Calculated properties

Task: estimate the r2SCAN result for ZrC in Fm-3m (in shear on (110) along [1-10], other stresses relaxed) (remark: past the first instability in r2SCAN).
Answer: minimum eigenvalue of the acoustic tensor at 14% shear strain 103.3 GPa and minimum eigenvalue of the acoustic tensor at 24.5% shear strain 25.7 GPa

Task: estimate the r2SCAN molecular dynamics result for the recoil ejection of Ge from the surface of (100) germanium substrate, originally bare with buckled dimers in a p(2×2) pattern, that has taken up 0.8 × 10¹⁴ O atoms cm⁻² (kick along the outward normal to the Ge atom, which has 2 Ge-Ge and 1 Ge-O bonds to the surface and lies 0.07 Å below the highest atom, 1.28 nm² cell at 0 K, one trajectory after a recoil of 6.258 eV, the departing fragment being the kicked atoms with any ligands that hung on them, less any that have broken away).
Answer: fragment rise at 14.26 fs 0.57 angstrom, fragment rise at 26.61 fs 1.01 angstrom, fragment rise at 43.88 fs 1.52 angstrom, fragment rise at 67.88 fs 2.04 angstrom, fragment rise at 94.88 fs 2.50 angstrom and fragment rise at 127.88 fs 3.04 angstrom